Q: What does rev-vdW-DF2 give for AlCl adsorbed on Rh(100) (slab cell with a surface area of 1.16 nm²) (remark: not checked against measurements; a forced packing, past saturation)?
A: The average binding energy per adsorbate at 13.8 per nm², with negative meaning bound is -2.66 eV.

Task: estimate the optB88-vdW//rev-vdW-DF2 result for NH3 adsorbed on Ir(100) (slab cell with a surface area of 1.19 nm²).
Answer: average binding energy per adsorbate at 0.8 per nm², with negative meaning bound -1.37 eV, average binding energy per adsorbate at 3.4 per nm², with negative meaning bound -1.14 eV, average binding energy per adsorbate at 5.0 per nm², with negative meaning bound -0.93 eV and average binding energy per adsorbate at 6.7 per nm², with negative meaning bound -0.75 eV

Task: estimate the optB88-vdW//rev-vdW-DF2 result for CO adlayer on Al-terminated NiAl(100) (slab cell with a surface area of 1.0 nm²) (remark: not checked against measurements; lies above a mixture of thinner and denser layers in rev-vdW-DF2).
Answer: average binding energy per adsorbate at 6.0 per nm², with negative meaning bound -1.34 eV and average binding energy per adsorbate at 8.0 per nm², with negative meaning bound -1.13 eV

Q: What does r2SCAN+rVV10//rev-vdW-DF2 give for adsorbed CH3 on the Al/Ru-terminated (110) surface of RuAl (slab cell with a surface area of 1.01 nm²) (remark: not checked against measurements; the slab's lower magnetic state isn't used)?
A: The average binding energy per adsorbate at 10.9 per nm², with negative meaning bound is -1.53 eV and the average binding energy per adsorbate at 11.8 per nm², with negative meaning bound is -1.38 eV.

Task: estimate the rev-vdW-DF2 result for CO/θ-CuAl2(101) (Al/Cu-terminated) (slab cell with a surface area of 1.41 nm²) (remark: not checked against measurements; the surface itself rearranges).
Answer: average binding energy per adsorbate at 8.5 per nm², with negative meaning bound -0.81 eV, average binding energy per adsorbate at 10.7 per nm², with negative meaning bound -0.75 eV and average binding energy per adsorbate at 12.8 per nm², with negative meaning bound -0.68 eV

Task: estimate the optB88-vdW//rev-vdW-DF2 result for an adlayer of CH3 on Al-terminated D023-ZrAl3(110) (1.47 nm² cell) (remark: not checked against measurements).
Answer: average binding energy per adsorbate at 0.7 per nm², with negative meaning bound -2.19 eV, average binding energy per adsorbate at 2.7 per nm², with negative meaning bound -2.17 eV, average binding energy per adsorbate at 4.1 per nm², with negative meaning bound -2.13 eV, average binding energy per adsorbate at 8.2 per nm², with negative meaning bound -1.97 eV and average binding energy per adsorbate at 9.5 per nm², with negative meaning bound -1.89 eV

Q: What does rev-vdW-DF2 give for NO/η2-CuAl(001) (Al/Cu-terminated, b < c < a setting) (slab cell with a surface area of 1.23 nm²) (remark: not checked against measurements; the surface itself rearranges)?
A: The average binding energy per adsorbate at 4.1 per nm², with negative meaning bound is -2.66 eV.